Calculated properties

- BaPdF₅ (#15): HSE06 calculated band gap 2.94 eV
- BaPd₄Zn₈ (#139): r2SCAN interband ε2 (3 eV) 9.9, interband ε2 (5 eV) 5.1
- pyrochlore-type Am₂Zr₂O₇: HSE06 calculated band gap 2.95 eV
- Sr₂AgAu (#38): r2SCAN nearest neighbours (Ag–Au) 2.91 Å, nearest neighbours (Sr–Ag) 3.29 Å, nearest neighbours (Sr–Au) 3.32 Å
- C₁₈H₃₂CdN₆O₈ (#5): r²SCAN+rVV10 distance to the next valence band 0.00 eV
- LaNiAl₅ (#123): r2SCAN nearest neighbours (Ni–Al) 2.51 Å, nearest neighbours (La–Al) 3.04 Å
- Sr₂Ir₃AgSb₄ (#115), 193Ir Mössbauer spectrum: r2SCAN mean isomer shift against Ir metal -0.35 mm/s
- Tl₄V₂O₇ (#164): r2SCAN mean electron effective mass 1.80 m_e